Q: What does PW6B95-D3(BJ)//ωB97X-D3(BJ) give for the reaction CpIn(g) + HCl(g) → InCl(g) + C5H6(g) (remark: the same calculation in ωB97M-V missed its lab check on activation energies)?
A: The Δ‡H at 298 K (singlet PES, referenced to separated reactants) is 36.9 kJ/mol.